Compound; Case; Functional; Remark; Result
α-cristobalite SiO2(101) with 4.9 NH2 per nm²; reaction N-H* + MoOCl4 → N-MoOCl3* + HCl, 1.63 nm² cell, gas at 10 Pa; transition-state theory on optB88-vdW//r2SCAN+rVV10; "not checked against measurements; the adsorbed by-product has given its proton to another atom; the slab has a lower form; the surface is metastable, as it has a lower form"; "−kB d ln k_des/d(1/T) of the gaseous product at 250 °C 0.83 eV; log10 of the desorption rate constant of the gaseous product in s⁻¹ at 250 °C 8.5"
amorphous Al2O3 with 7.2 OH per nm², carrying the product of O-H* + MoCp2H2 → O-MoH2(C5H5)* + CpH; reaction MoH2(C5H5)* + H2 → MoH3* + CpH, 1.11 nm² cell, gas at 10 Pa; transition-state theory on rev-vdW-DF2//r2SCAN+rVV10; "not checked against measurements; one patch of a glass that a learned potential made; the slab has a lower form"; "−kB d ln k_des/d(1/T) of the gaseous product at 250 °C 2.60 eV; log10 of the desorption rate constant of the gaseous product in s⁻¹ at 250 °C -6.4"
Si(100)-(2×1), with one H on each dimer atom, carrying the product of Si-H* + MoCp2H2 → Si-MoH2(C5H5)* + CpH; reaction MoH2(C5H5)* + H2 → MoH3* + CpH, at a gas pressure of 10 Pa, in a 1.18 nm² simulation cell; transition-state theory on ωB97M-V//r2SCAN+rVV10; "not checked against measurements; the precursor's own reaction is doubtful"; "−kB d ln k_des/d(1/T) of the gaseous product at 250 °C 3.01 eV; log10 of the desorption rate constant of the gaseous product in s⁻¹ at 250 °C -10.8"
bare Cu(111) slab; "reaction [C4H9S]* + AlH3(NMe3) → H* + [C4H9S]AlH2(NMe3) (AlH3(NMe3) = trihydrido(trimethylamine)aluminium) at a full inhibitor layer of butanethiol (bound by BuSH → C4H9S* + ½ H2; 6.1 per nm²), less one molecule per cell,, at a gas pressure of 10 Pa, in a 1.48 nm² simulation cell"; transition-state theory on r2SCAN+rVV10; "not checked against measurements; with estimated vibrations"; "−kB d ln k_des/d(1/T) of the gaseous product at 250 °C 1.83 eV; lg(A/s⁻¹), desorption of the gaseous product, T = 250 °C 19.2; log10 of the desorption rate constant of the gaseous product in s⁻¹ at 250 °C 1.6"
TiN(111), with a full layer of O in the places of the next N, and H on one O in three; reaction O-H* + CoCp(CO)2 → O-Co(CO)2* + CpH (CoCp(CO)2 = dicarbonyl(cyclopentadienyl)cobalt), 0.93 nm² cell, gas at 10 Pa; transition-state theory on optB88-vdW//r2SCAN+rVV10; "not checked against measurements; a structure isn't fully relaxed"; "−kB d ln k_des/d(1/T) of the gaseous product at 250 °C 0.91 eV; log10 of the desorption rate constant of the gaseous product in s⁻¹ at 250 °C 9.0"
wurtzite CoO(0001) with 5.7 bridging OH per nm² (a model of cobalt's native oxide); "reaction Ru(tmm)(CO)3 → C7H5O3Ru* + H* (by C-H scission, and then H2O leaves to the gas; Ru(tmm)(CO)3 = tricarbonyl(trimethylenemethane)ruthenium) at a full inhibitor layer of ethanol (bound by EtOH + OH* → C2H5O* + H2O; 5.7 per nm²), less one molecule per cell,, 1.40 nm² cell, gas at 10 Pa"; transition-state theory on HSE06-D3(BJ)//r2SCAN+rVV10; "not checked against measurements; other bonds change too; the inhibitors move aside, over an unknown barrier; with estimated vibrations"; "−kB d ln k_des/d(1/T) of the gaseous product at 250 °C 1.30 eV; log10 of the desorption rate constant of the gaseous product in s⁻¹ at 250 °C 4.2"
a-Si3N4 slab terminated by NH2 (4.3 nm⁻²) and NH (4.3 nm⁻²); reaction N-H* + Al(iBu)3 → N-Al(iBu)2* + isobutane (Al(iBu)3 = triisobutylaluminium), at a gas pressure of 10 Pa, in a 2.33 nm² simulation cell; transition-state theory on rev-vdW-DF2//r2SCAN+rVV10; "not checked against measurements; its edge-sharing tetrahedra may be unusually reactive; one patch of a glass that a learned potential made; the slab has a lower form"; "−kB d ln k_des/d(1/T) of the gaseous product at 250 °C 0.28 eV; log10 of the desorption rate constant of the gaseous product in s⁻¹ at 250 °C 12.6"
amorphous MoO3 with an OH density of 4.1 nm⁻², as a model of native Mo oxide; "reaction Ru(EtCp)2 → C14H17Ru* + H* (by C-H scission, and then H2O leaves to the gas; Ru(EtCp)2 = bis(ethylcyclopentadienyl)ruthenium) at a full inhibitor layer of 3-hexyne (bound by hexyne + H* → C6H11*; 2.7 per nm²), less one molecule per cell,, at a gas pressure of 10 Pa, in a 1.46 nm² simulation cell"; transition-state theory on r2SCAN+rVV10; "not checked against measurements; one patch of a glass that a learned potential made; with estimated vibrations"; "−kB d ln k_des/d(1/T) of the gaseous product at 250 °C 0.80 eV; lg(A/s⁻¹), desorption of the gaseous product, T = 250 °C 12.7; log10 of the desorption rate constant of the gaseous product in s⁻¹ at 250 °C 5.0"
amorphous HfO2 with 6.7 OH/nm²; "reaction FC6H4NH2* → FC6H4NH2 at a full inhibitor layer of FC6H4NH2 (bound by FC6H4NH2 + OH* → C6H5NF* + H2O; 3.3 per nm²), A = 1.19 nm² per cell"; transition-state theory on HSE06-D3(BJ)//r2SCAN+rVV10; "r2SCAN+rVV10 missed its lab check on layers' densities and losses; one patch of a glass that a learned potential made"; "−kB d ln k_des/d(1/T) of the gaseous product at 250 °C 1.30 eV; log10 of the desorption rate constant of the gaseous product in s⁻¹ at 250 °C 5.6"
4H-SiC(0001), with one H on each top Si atom; reaction Si-H* + Hf(NEtMe)4 → Si-Hf(NEtMe)3* + HNEtMe (Hf(NEtMe)4 = tetrakis(ethylmethylamido)hafnium), 1.56 nm² cell, gas at 10 Pa; transition-state theory on rev-vdW-DF2//r2SCAN+rVV10; "not checked against measurements; on the hexagonally stacked one of this polytype's two terraces"; "−kB d ln k_des/d(1/T) of the gaseous product at 250 °C 0.34 eV; log10 of the desorption rate constant of the gaseous product in s⁻¹ at 250 °C 12.7"
product state of O-H* + MoCp2H2 → O-MoH(C5H5)2* + H2 on a-Ta2O5 at 4.7 OH nm⁻²; reaction MoH(C5H5)2* + H2 → MoH2(C5H5)2* + H* (with that H on an atom that held the fragment, and then MoC10H12 leaves to the gas), at a gas pressure of 10 Pa, in a 1.27 nm² simulation cell; transition-state theory on r2SCAN+rVV10; "not checked against measurements; one patch of a glass that a learned potential made; the precursor's own reaction is doubtful; the slab has a lower form"; "−kB d ln k_des/d(1/T) of the gaseous product at 250 °C 1.23 eV; lg(A/s⁻¹), desorption of the gaseous product, T = 250 °C 18.5; log10 of the desorption rate constant of the gaseous product in s⁻¹ at 250 °C 6.7"
bare Mo(110); "reaction C2F3O* + H2 → C2HF3O + H* at a full inhibitor layer of CF3COOH (bound by CF3COOH → C2OF3* + O* + ½ H2; 3.9 per nm²), 1.54 nm² cell, gas at 10 Pa"; transition-state theory on rev-vdW-DF2//r2SCAN+rVV10; r2SCAN+rVV10 missed its lab check on layers' densities and losses; "−kB d ln k_des/d(1/T) of the gaseous product at 250 °C 1.65 eV; log10 of the desorption rate constant of the gaseous product in s⁻¹ at 250 °C 3.1"
amorphous WO3 with 4.1 OH per nm² (a model of tungsten's native oxide), carrying the product of O-H* + Ru(dmbd)(CO)3 → O-Ru(CO)3(dmbd·H)*; reaction Ru(CO)3(dmbd·H)* + H2 → Ru(CO)2(dmbd·H)(H2)* + CO, at a gas pressure of 10 Pa, in a 1.46 nm² simulation cell; transition-state theory on HSE06-D3(BJ)//r2SCAN+rVV10; "not checked against measurements; one patch of a glass that a learned potential made; with estimated vibrations"; "−kB d ln k_des/d(1/T) of the gaseous product at 250 °C 0.22 eV; log10 of the desorption rate constant of the gaseous product in s⁻¹ at 250 °C 11.2"
θ-TaN(0001) bearing a full NH overlayer in the N sites of the following layer; reaction N-H* + Ru(EtCp)2 → N-Ru(EtCp)* + EtCpH (Ru(EtCp)2 = bis(ethylcyclopentadienyl)ruthenium), at a gas pressure of 10 Pa, in a 0.89 nm² simulation cell; transition-state theory on optB88-vdW//r2SCAN+rVV10; "not checked against measurements; its electronic state is in doubt"; "−kB d ln k_des/d(1/T) of the gaseous product at 250 °C 0.78 eV; log10 of the desorption rate constant of the gaseous product in s⁻¹ at 250 °C 9.5"
amorphous TiO2 (4.1 OH per nm²) after chemisorption of Mo(PhEt)2 as O-Mo(PhEt)(PhEt·H)* at O-H* sites, with no ligand released; reaction Mo(PhEt)(PhEt·H)* + H2 → MoH(PhEt)* + PhEt·H2, at a gas pressure of 10 Pa, in a 1.46 nm² simulation cell; transition-state theory on r2SCAN+rVV10; "not checked against measurements; one patch of a glass that a learned potential made; other bonds change too; the precursor's own reaction is doubtful"; "−kB d ln k_des/d(1/T) of the gaseous product at 250 °C 0.79 eV; lg(A/s⁻¹), desorption of the gaseous product, T = 250 °C 19.1; log10 of the desorption rate constant of the gaseous product in s⁻¹ at 250 °C 11.4"
bare Ru(0001) slab; "reaction C5H7N2* + H2 → IMe + H* at a full inhibitor layer of 1,3-dimethylimidazol-2-ylidene (bound by IMe → C5H7N2* + ½ H2; 3.8 per nm²), at a gas pressure of 10 Pa, in a 1.57 nm² simulation cell"; transition-state theory on rev-vdW-DF2//r2SCAN+rVV10; r2SCAN+rVV10 missed its lab check on layers' densities and losses; "−kB d ln k_des/d(1/T) of the gaseous product at 250 °C 1.44 eV; log10 of the desorption rate constant of the gaseous product in s⁻¹ at 250 °C 5.6"